Computed values

At the ωB97X-D3(BJ) level, gaseous WOCl4(NHMe2)⁻ (doublet, anion of: tetrachloro(dimethylamine)oxotungsten) shows a tungsten–oxygen distance of 1.677 Å, a minimum center–ligand bond length r(W–Cl) of 2.374 Å, a maximum centre-to-ligand W–Cl distance of 2.398 Å, a tungsten–nitrogen distance of 2.510 Å, a min ∠Cl-W-Cl of 88 degrees and a largest Cl–W–Cl bond angle of 161 degrees.

At the harmonic transition-state theory on r2SCAN+rVV10//rev-vdW-DF2 level, the reaction SiI3CH3* → SiI2CH3* + I* on Si-terminated C54-TiSi2(111) (remark: the same calculation in rev-vdW-DF2 missed its lab check on barriers) shows a log10 of the forward rate constant in s⁻¹ at 200 °C of 8.9, a log10 of the forward rate constant in s⁻¹ at 300 °C of 9.6, a log10 of the forward rate constant in s⁻¹ at 400 °C of 10.0, a 300 °C reverse rate constant per site at unit coverages, log10(k/s⁻¹) of 0.9 and a log10 of the reaction probability per gas-surface collision at 300 °C of -2.4.

At the rev-vdW-DF2 level, I_Si in NiSi₂(111) (Si termination, depth 4.6 Å) (remark: this method missed its lab check on pure metals) shows an I_Si defect formation energy with chemical potentials fixed by gas-phase HI minus ½ H₂ for I and the elemental solid for Si of 3.74 eV.

At the r2SCAN-D4/SMD//B3LYP-D4 level, the aqueous cleavage of the Si-O bond of Si(CH3)3-OSi(OH)3 (a cluster model of a silylated oxide or low-k film) by H3PO4 with H3O⁺ (3 further explicit waters, etchant at 1 mol/L, its parts already together, direct path with no adduct) (remark: this method missed its lab check) shows an activation free energy at 25 °C (largest rise from the reactants or any earlier minimum) of 99.3 kJ/mol and a decadic logarithm of the Eyring–Polanyi rate per bond in s⁻¹ at 25 °C with the pre-formed etchant complex at 1 mol dm⁻³ of -4.6.

At the rev-vdW-DF2 level, a pair of identically oriented InSe monolayers undergoing interlayer slip from AbbA BccB to AbbA CaaC stacking (at +1% biaxial strain, sites lettered from the bottom, anions in capitals) (remark: not checked against measurements; sensitive to the choice of valence shells) shows an interlayer E_bind of 15.86 meV Å⁻², an energy barrier for interlayer sliding of 21.18 meV per unit cell, a sliding energy barrier per unit area of 1.473 meV Å⁻² and a maximum interlayer shear stress of 316 MPa.

At the LAK + defect scattering theory level, a Si vacancy in palladium monosilicide (#62) (remark: not checked against measurements) shows a Δρ0,avg/c in the dilute limit of 17.9 μΩ cm per at.%.

According to harmonic transition-state theory on optB88-vdW//rev-vdW-DF2, the surface reaction cyclo[CCCH₂CH₂CCCHCH](a) → CCH₂CH₂CCCHCHC(a) on the Ru(0001) facet (remark: the same calculation in rev-vdW-DF2 missed its lab check on barriers) has a log10 of the forward rate constant in s⁻¹ at 200 °C of 7.1, a log10 of the forward rate constant in s⁻¹ at 300 °C of 8.1, a log10 of the forward rate constant in s⁻¹ at 400 °C of 8.9 and a base-10 logarithm of the reverse reaction rate constant in s⁻¹ at 300 °C of 0.8.

At the rev-vdW-DF2 level, Cl on Se's site in free-standing monolayer 1T-SnSe2 shows a q at EF = E_VBM + Eg/2 of 1 e.